First-principles data

Within r2SCAN+rVV10, the reaction Ga* + 3 Hacac(g) → Ga vacancy holding 3 H + Ga(acac)3(g) at a top Ga atom (originally bonded to 3 O) on bare β-Ga2O3(010) (1.37 nm² cell) (remark: this method missed its lab check on which materials etch; the surface is metastable, as it has a lower form) is found to have a net reaction energy per atom removed of -4.05 eV.
the reaction Al(CH3)Br* → AlBr* + CH3* on Mo(111) was studied in harmonic transition-state theory on r2SCAN+rVV10//rev-vdW-DF2 (remark: the same calculation in rev-vdW-DF2 missed its lab check on barriers), where its log10 of the rate constant of the forward reaction in s⁻¹ at 200 °C equals 8.3, its log10 of the rate constant of the forward reaction in s⁻¹ at 300 °C equals 9.2, its log10 of the rate constant of the forward reaction in s⁻¹ at 400 °C equals 9.9 and its lg(k_rev/s⁻¹) at 300 °C, site-normalised, unit coverages equals 8.3.
A Cl atom (in a molecule with no bond to the surface; bonded to 2 F) of intact adsorbed ClF3 on Ir(111) with one fcc-bound O atom per four top-layer Ir atoms (2×2 periodicity) (areal coverage of 0.98 per square nanometer) was studied in r2SCAN+rVV10 (remark: partly dissociated, with a bond stretched by over 18%; at best metastable, as a reacted form is lower), where its shortest Cl–F bond length equals 1.66 Å, its longest Cl–F bond equals 1.69 Å and its perpendicular height above the outermost heavy atom of the adsorbate-free substrate equals 1.9 Å.
Within ωB97M-V without VV10//ωB97X-D3(BJ), gaseous Hf(NCO)3 (name: tris(isocyanato)hafnium) is found to have a μ of 0.01 D.
Within r2SCAN+rVV10, a free-standing (011) film of 8 cation layers cut from monoclinic (P21/c) HfO2 (with 1 H2O taken up on each face per 37 Å² cell) (remark: not checked against measurements; sensitive to the arrangement of H; the k-mesh can miss a band edge) is found to have an electron affinity E_vac − EC (bulk EC, avg. of both faces) of 1.66 eV.
The reaction SiH3(NiPr2) → SiH2(NiPr2)* + H* (SiH3(NiPr2) = (diisopropylamino)silane) on clean W(110) (A = 1.13 nm², P = 10 Pa) was studied in transition-state theory on rev-vdW-DF2//r2SCAN+rVV10 (remark: this method missed its lab check on sticking probabilities; an upper limit; no saddle was found; other bonds change too), where its log10 of the net turnover frequency in s⁻¹ at 150 °C, neglecting competing reactions equals 4.3, its log10 of the net turnover frequency in s⁻¹ at 250 °C, neglecting competing reactions equals 4.3, its log10 of the net turnover frequency in s⁻¹ at 350 °C, neglecting competing reactions equals 4.3 and its log10 of the net turnover frequency in s⁻¹ at 450 °C, neglecting competing reactions equals 4.2.
Tetrakis(dimethylamido)hafnium adsorbed on a full inhibitor layer of pyridine (bound by pyridine → pyridine*; 2.5 per nm²) on clean Ru(0001) (A = 1.57 nm², P = 10 Pa) was studied in transition-state theory on optB88-vdW//r2SCAN+rVV10 (remark: not checked against measurements; with estimated vibrations), where its common logarithm of the fraction of sites occupied by the intact molecule at equilibrium at 250 °C, disregarding reactions equals -5.9.
the reaction Al(CH3)3Br* + ScBr2* → Al(CH3)2Br* + Sc(CH3)Br2* on Al/Sc-terminated Al3Sc(111) was studied in harmonic transition-state theory on optB88-vdW//rev-vdW-DF2 (remark: the same calculation in rev-vdW-DF2 missed its lab check on barriers; an adsorbate has partly split; the saddle is only one stage's, and another may be higher; DFT didn't follow the whole path), where its base-10 logarithm of the per-site forward rate constant in s⁻¹ at 200 °C and unit coverages equals 10.7, its base-10 logarithm of the per-site forward rate constant in s⁻¹ at 300 °C and unit coverages equals 11.0 and its base-10 logarithm of the per-site forward rate constant in s⁻¹ at 400 °C and unit coverages equals 11.2.
the surface reaction CH3C_ads → CH2C_ads + H_ads on Ti5Si3(0001), Si/Ti termination was studied in rev-vdW-DF2 (remark: the program warned about an electronic state; the barrier may be too low, as DFT didn't follow the whole path), where its C-H separation at the saddle point for the dissociating bond equals 1.75 Å, its modulus of the imaginary harmonic frequency of the transition structure on a rigid slab equals 678 cm^-1, its net adsorbate charge at the transition state from Bader analysis equals -1.43 e and its E_ZPE(TS) − E_ZPE(IS) equals -0.16 eV.
η2-AlCu in C2/m ((011) single crystal, transport along [01-1], fully diffuse surface scattering (p = 0)) was studied in r2SCAN + a Boltzmann size-effect model (remark: not checked against measurements; its bulk resistivity comes from a calculation that missed its lab check), where its 295 K resistivity of a square nanowire, 5 nm × 5 nm cross-section equals 29.0 μΩ·cm, its 295 K resistivity of a square nanowire, 10 nm × 10 nm cross-section equals 16.6 μΩ·cm and its 295 K resistivity of a square nanowire, 20 nm × 20 nm cross-section equals 10.3 μΩ·cm.
C incorporated on the Al sublattice in aluminum arsenide (AlAs) (neutral charge state, 1 unpaired electron, defect concentration 1 × 10²⁰ cm⁻³) was studied in HSE06 (partly with r2SCAN force constants) + T-matrix and Boltzmann transport (remark: the same calculation in r2SCAN missed its lab check; leaves out scattering by the defect's spin or reorientation; the change in the bonds probably reaches beyond the atoms calculated; from a small supercell, whose images affect the defect strongly), where its defect contribution to the mean phonon scattering rate at 0.5 THz equals 0.013 ns⁻¹, its defect contribution to the mean phonon scattering rate at 1 THz equals 0.23 ns⁻¹, its defect contribution to the mean phonon scattering rate at 1.5 THz equals 1.4 ns⁻¹, its defect contribution to the mean phonon scattering rate at 2 THz equals 5.9 ns⁻¹, its defect contribution to the mean phonon scattering rate at 3 THz equals 38 ns⁻¹ and its defect contribution to the mean phonon scattering rate at 4 THz equals 35 ns⁻¹.
Within DFT-r2SCAN, a Ga atom (bonded to 5 O; to 4 O without the defect; 2.62 Å from the defect) at interstitial H (charge -1; as a hydroxyl; nearest metals Zn at 2.6 Å, Ga at 2.6 Å, In at 2.8 Å, Ga at 2.9 Å and Zn at 3.3 Å) in amorphous In-Ga-Zn-O (In:Ga:Zn = 3:2:1) (remark: not checked against measurements; a learned potential made the glass; metals trap two of the electrons, and in HSE06 such forms are almost never as stable as charge +1; includes a lasting rearrangement of the glass; without the cell's charged background, about 0.2 eV higher per unit of positive charge; with the core hole its sign may differ) is found to have an initial-state contribution to the Ga 1s binding energy shift from the average over Ga atoms in the defect-free film of -0.23 eV and an initial-state Ga 1s core-level binding energy shift relative to the same atom in the defect-free structure of -0.15 eV.
CHCC adsorbed on Ni(111) was studied in optB88-vdW//rev-vdW-DF2 (remark: the same calculation in rev-vdW-DF2 missed its lab check), where its formation energy ΔEf with respect to gaseous CH4 and H2 equals 4.43 eV.
the ionizing electron collision that splits a free SnH molecule to give H + Sn⁺ + 2e was studied in PBE0-D3(BJ)//ωB97X-D3(BJ) (remark: not checked against measurements), where its thermodynamic energy threshold E_thr at 0 K equals 9.62 eV.
Si2Cl6/O-terminated TiN(111), O filling the next N layer, one in three O bearing H (adsorbed as the whole molecule, 1.08 per square nanometre) was studied in r2SCAN+rVV10 (remark: an idealized termination), where its energy cost of deforming the surface to its adsorbed geometry equals 0.00 eV, its deformation energy of the adsorbate equals 0.08 eV, its adsorbate-slab interaction energy, excluding deformation energies equals -0.78 eV and its nonlocal dispersion contribution to the adsorption energy equals -0.55 eV.
the N-for-O substitution in amorphous In-Zn oxide with 2 In to every 1 Zn (O site originally coordinated by Zn (1.98 Å) and three In (2.12, 2.12 and 2.59 Å)) was studied in DFT-r2SCAN (remark: a learned potential made the glass; not checked against measurements, and a related check on crystals missed; the RPA puts such levels lower in energy; one site in one model; in a larger cell the conduction band may take its electrons), where its trap depth Ec − Et (+/-) equals 0.37 eV.